{"formula": "CaGeSeO6", "sg": "P312, No. 149", "xc": "DFT-r2SCAN", "rms displacement along one axis at 298 K (Ca) [Å]": 0.080, "rms displacement along one axis at 298 K (Ge) [Å]": 0.064, "rms displacement along one axis at 298 K (Se) [Å]": 0.059, "rms displacement along one axis at 298 K (O) [Å]": 0.077}
{"formula": "Ag2HfAs2O6", "sg": "C2/m, No. 12", "case": "electrons in the conduction band", "xc": "HSE06+SOC", "Seebeck coefficient at 900 K (doping 1e+18 per cm³) [μV/K]": -570, "Seebeck coefficient at 900 K (doping 1e+19 per cm³) [μV/K]": -373, "Seebeck coefficient at 900 K (doping 1e+20 per cm³) [μV/K]": -188, "Seebeck coefficient at 900 K (doping 1e+21 per cm³) [μV/K]": -70}
{"formula": "BaCuInSe3", "sg": "Cmcm, No. 63", "case": "T = 300 K", "xc": "r²SCAN+rVV10", "median speed (heat carriers along the best direction) [km/s]": 1.5, "median lifetime (heat carriers along the best direction) [ps]": 3.8}
{"formula": "FeTh2S5", "sg": "C2/c, No. 15", "xc": "DFT-r2SCAN", "nearest neighbours (Fe–S) [Å]": 2.50, "nearest neighbours (Th–S) [Å]": 2.77}
{"formula": "SeS", "sg": "P212121, No. 19", "xc": "r²SCAN+rVV10 and r²SCAN", "strongest infrared line [cm-1]": 298, "strongest infrared line's intensity [km/mol]": 10.7, "total infrared intensity [km/mol]": 43.6, "highest polar longitudinal frequency [cm-1]": 393}
{"formula": "ferroelectric LiTaO3", "sg": "R3c, No. 161", "xc": "DFT-r2SCAN", "thermal pressure at 300 K (a) [MPa/K]": 4.6, "thermal pressure at 300 K (b) [MPa/K]": 4.6, "thermal pressure at 300 K (c) [MPa/K]": 3.2}
{"formula": "Zn2GeSiN4", "sg": "I-42m, No. 121", "case": "T = 600 K", "xc": "DFT-r2SCAN", "frequency below which heat is carried (50%) [cm-1]": 81, "frequency below which heat is carried (90%) [cm-1]": 187}
{"formula": "MgCr5S8", "sg": "I-4m2, No. 119", "xc": "DFT-r2SCAN", "mean phonon frequency (Mg) [cm-1]": 267, "mean phonon frequency (Cr) [cm-1]": 222, "mean phonon frequency (S) [cm-1]": 266}